DFT results

With harmonic transition-state theory on rev-vdW-DF2, we obtain for the reaction Mo(CH2CHCH2)Cp(CO)2* + H* → Mo(CH2CHCH2)(CO)2* + CpH* on Mo(110) (remark: this method missed its lab check on barriers; only an estimate, as no saddle converged) a log10 of the forward rate constant in site⁻¹ s⁻¹ at 200 °C and unit coverages of -16.8, a log10 of the forward rate constant in site⁻¹ s⁻¹ at 300 °C and unit coverages of -11.3, a log10 of the forward rate constant in site⁻¹ s⁻¹ at 400 °C and unit coverages of -7.5 and a log10 of the backward rate constant in site⁻¹ s⁻¹ at 300 °C and unit coverages of -9.9.

Calculations on the bond scission of adsorbed CHCHCHC that gives CCHCHC* and H* on iridium (111) with harmonic transition-state theory on r²SCAN+rVV10//rev-vdW-DF2 (remark: the same calculation in rev-vdW-DF2 missed its lab check on barriers) yield a log10 of the forward rate coefficient in s⁻¹ at 200 °C of 11.6, a log10 of the forward rate coefficient in s⁻¹ at 300 °C of 11.9, a log10 of the forward rate coefficient in s⁻¹ at 400 °C of 12.1 and a log10 of the backward rate constant in site⁻¹ s⁻¹ at 300 °C and unit coverages of 7.5.

With harmonic transition-state theory on optB88-vdW//rev-vdW-DF2, we obtain for the reaction Rh(acac)(CO)2* + O* → Rh(acac)(CO)* + CO2* on Rh(111) precovered with 5.1 O per nm² (1.57 nm² cell, acac: acetylacetonate) (remark: the same calculation in rev-vdW-DF2 missed its lab check on clean surfaces' barriers; the barrier may be too low, as DFT didn't follow the whole path; DFT didn't follow the whole path; may be too fast, as any rise to the separated fragments isn't counted) a log10 of the forward rate constant in site⁻¹ s⁻¹ at 200 °C and unit coverages of -1.2, a log10 of the forward rate constant in site⁻¹ s⁻¹ at 300 °C and unit coverages of 1.3 and a log10 of the forward rate constant in site⁻¹ s⁻¹ at 400 °C and unit coverages of 3.1.

With harmonic transition-state theory on rev-vdW-DF2, we obtain for the CH$_{2}$C(CH)CH$_{2}$* + O* → CH$_{2}$C(C)CH$_{2}$* + OH* step on the (0001) surface of Ru (remark: this method missed its lab check on barriers) a log10 of the forward rate constant in site⁻¹ s⁻¹ at 200 °C and unit coverages of -1.3, a log10 of the forward rate constant in site⁻¹ s⁻¹ at 300 °C and unit coverages of 1.3, a log10 of the forward rate constant in site⁻¹ s⁻¹ at 400 °C and unit coverages of 3.1 and a log10 of the backward rate constant in site⁻¹ s⁻¹ at 300 °C and unit coverages of 4.5.